First-principles data

crystal, case, functional, remark, result
2×1-reconstructed clean Si(001), "reaction SbH3(g) → SbH2* + H* (dissociative adsorption) at the two atoms of one dimer (bare Ge and bare Ge), surface cell area 2.36 nm²", transition-state theory on r2SCAN+rVV10, this method missed its lab check on barriers; a barrierless path may exist, log10 of the rate coefficient in s⁻¹ for crossing the barrier out of the adsorbed state at 800 °C 9.6; log10 of the rate coefficient in s⁻¹ for crossing the barrier out of the adsorbed state at 1000 °C 10.1
clean W(110), "(cyclopentadienyl)tris(dimethylamido)hafnium adsorbed on a full inhibitor layer of trichloro(propyl)silane (bound by Si(nPr)Cl3 → SiC3H7* + 3 Cl*; 1.3 per nm²), 1.48 nm² surface unit cell", r2SCAN+rVV10, "the inhibitors move aside, over an unknown barrier", "shortest distance from the molecule's H to the surface's W 2.13 Å; vertical position of the precursor's Hf atom relative to the topmost non-hydrogen atom of the unperturbed layer, positive above 1.2 Å; Q_Bader(adsorbate) 0.07 e"
gaseous dimethyl disulfide (Me2S2), "S atom (bonded to C and S; one of 2 alike), molecule in isolation", HSE06 ΔSCF on r2SCAN+rVV10 geometries, -, sulfur 2p3/2 ionisation energy referred to the vacuum level and calibrated against one measured line 169.27 eV; EB(S 2p3/2) − EB(S 2p3/2 of S bonded to 2 H in gas-phase H2S) -0.93 eV
"Si(100)-(2×1), with one NH2 and one H on each dimer, and every NH2 on the same side of the row", "reacted HCl (split into Cl (with no bond to the surface) and H (on N)), coverage 0.85 per nm²", r2SCAN on r2SCAN+rVV10 geometries, other products may be lower, vacuum-level shift upon adsorption (vs. the adsorbate-free surface) -0.04 eV
(101) facet of SiO2 in the α-cristobalite phase capped with 4.9 NH2 per nm², "Si atom (in C3H9Si; bonded to 3 C, and to N of the surface) of the adsorbed product of the step N-H* + SiMe3(NMe2) → N-SiMe3* + HNMe2, coverage = 0.61/nm2", r2SCAN ΔSCF on r2SCAN+rVV10 geometries, "its lab check passed, but had no case like this; one of several forms of this termination; the surface is metastable, as it has a lower form; the product may have lower forms", "Si 2p3/2 core ionization energy (relative to the vacuum level of the surface with no adsorbate, calibrated using one experimental peak) 104.98 eV; Si 2p3/2 core-level shift with respect to the substrate line -2.04 eV; Si 2p3/2 core-level shift excluding final-state screening, relative to the same line of the substrate -1.64 eV; ΔBE_final(Si 2p3/2) vs. substrate peak -0.40 eV"
gaseous B(NH2)2⁻, "singlet, anion of: diamidoboron", ωB97X-D3(BJ), -, net atomic charge of boron in the Hirshfeld scheme -0.49 e; sum of Hirshfeld atomic charges within each amido ligand -0.25 e
amorphous In-Zn oxide (In:Zn = 1:5), "Zn atom (bonded to 4 O at 1.89 to 2.04 Å), defect-free, quenched sample 2", r2SCAN with semicore states, such values missed their lab check; a learned potential made the glass, ⁶⁷Zn quadrupolar coupling constant C_Q -20.8 MHz
initially clean monoclinic ZrO2(-111) with 3.0 HF per nm² adsorbed, "removal of one surface atom as ZrF4(g), surface unit cell of 1.33 nm²", HSE06//r2SCAN+rVV10, "not checked against measurements; a rebuilt layer, which a real surface needn't reach; an upper bound", "E_removal (easiest site found, any ligands from the surface) 5.81 eV"
"amorphous mixed oxide of indium, gallium and zinc in the atomic proportions 1:3:2", "O atom (bonded to 1 In, 1 Ga and 2 Zn at 1.79 to 2.41 Å), quenched sample no. 5, free of defects", r2SCAN with semicore states, such values missed their lab check; a learned potential made the glass, C_Q (e²qQ/h) of ¹⁷O -3.42 MHz
the aqueous cleavage of the B-O bond of [B(OH)2F-OSiH3]⁻ (a cluster model of borosilicate glass) by water, "3 further explicit waters, in pure water, dissociative path", LC-ωPBE-D3(BJ)/SMD//B3LYP-D4, this method missed its lab check, "ΔG of the reactant complex vs. separated reactants (25 °C) 13.0 kJ mol⁻¹; Gibbs energy of the first transition state relative to the separated reactants (B-O breaks, 25 °C) 72.1 kJ/mol; G_rel of the intermediate (bond cleaved without replacement, T = 25 °C, isolated reactants as zero) 45.8 kJ mol⁻¹; Gibbs free energy change ΔG on going from the separated reactants to the second TS (B–O bond formation) at 25 °C 68.7 kJ mol⁻¹; Gibbs energy ΔG of the post-reactive complex relative to the reactants at infinite separation (25 °C) 19.8 kJ mol⁻¹"
Ti(NH3)Cl4* → Ti(NH3)Cl3* + Cl* on N/Ti-terminated TiN(100), -, harmonic transition-state theory on RPBE//rev-vdW-DF2, a lower minimum than the products' lies just after the saddle, "log10 of the reverse rate constant in s⁻¹ at 300 °C, per site at unit coverages 10.3"
"amorphous mixed oxide of indium, gallium and zinc in the atomic proportions 3:1:2", "In atom (bonded to 5 O; 3.68 Å from the defect) at an O vacancy (charge +2; the missing O was bonded to 1 In and 2 Zn; nearest metals Zn at 2.2 Å, In at 2.6 Å, Zn at 2.9 Å, Zn at 3.2 Å and In at 3.2 Å)", r²SCAN, "such values missed their lab check, which had only other elements; a learned potential made the glass", ¹¹⁵In quadrupole coupling C_Q (eQV_zz/h) 331 MHz; electric field gradient asymmetry parameter 0.41
Mo(NH3)F3* on the Mo/N-terminated β-Mo2N(001) surface, -, rev-vdW-DF2, this method missed its lab check, "reaction energy to form it from solid molybdenum and gaseous HF, NH3 and H2 -4.44 eV"
*TaI5 + *AlI2 → *TaI4 + *AlI3 on Al-terminated Al3Ta(110), -, r2SCAN+rVV10//rev-vdW-DF2, the same calculation in rev-vdW-DF2 missed its lab check, reaction barrier referenced to the separately adsorbed reactants 0.00 eV
NH3-facilitated water attack on cluster-modeled SiO2 (Si(OH)F2-OSiH3) with Si-O bond rupture in an aqueous medium, "microsolvated by 3 extra waters, 1 mol/L etchant, associative route", PBE0-D3(BJ)/SMD//B3LYP-D4, this method missed its lab check; the change with temperature is unreliable, log10(k_Eyring/s⁻¹) per bond at 80 °C with 1 mol/L etchant 4.5
gas-phase reaction SiCl(CH3)3 + Si(NH2)(OSiH3)3 → Si(CH3)3(NH2) + SiCl(OSiH3)3, second reactant: a molecular model of an amino group on oxide; surface modeled: silicon oxynitride, PBE0-D3(BJ)//ωB97X-D3(BJ), not checked against measurements, enthalpy of the singlet transition state for step 1 of 2 relative to the separated reactants at 298 K 73.1 kJ mol⁻¹